* Cs₃H₂F (No. 63): PBE0 calculated energy gap 4.39 eV